Simulation summary

formula  symmetry  system  theory  remark  result
Al2Ti  Cmmm  interstitial C, with the a axis shorter than b  PBEsol + defect scattering theory  not checked against measurements  Tr(Δρ0)/(3c) (c → 0) 13.5 μΩ cm per at.%
clean Rh(111) surface  -  F atom (bonded to W; one of 3 alike) of intact adsorbed WF6, coverage 1.01 per nm²  r²SCAN ΔSCF on r²SCAN+rVV10 geometries  its lab check passed, but had no case like this  F 1s core-electron binding energy (CEBE) from EF on a scale anchored to one measured line 683.64 eV
amorphous InGaZnO4 quenched at 270 K/ps  -  In atom (neighbours O at 2.09, 2.11, 2.18, 2.20 and 2.31 Å; nearest metal Ga at 2.86 Å; 2.78 Å from the defect) at an O vacancy (charge +1; the missing O was bonded to 2 In, 1 Ga and 1 Zn; nearest metals In at 1.9 Å, Zn at 2.3 Å, In at 2.8 Å, Ga at 3.3 Å and Ga at 3.4 Å)  LAK on r²SCAN geometries  a learned potential made the glass; it may ionize in a larger cell; this form is never the stable one in HSE06  s-like net spin within the atom's PAW radius 0.004 electrons; p-orbital spin population in the atom's PAW sphere 0.000 electrons; d component of the site-projected spin magnetisation (PAW sphere) 0.000 electrons
Ta2N  P-3m1, #164  carbon atoms randomly occupying nitrogen lattice sites, 12.1 per 100 lattice sites, or 36% of the N sites  PBEsol  -  root-mean-square displacement of atoms from their ideal lattice positions 0.02 Å; largest principal strain against the perfect crystal at equal volume (in any cell, uncertain by up to 2 points) 0.3 %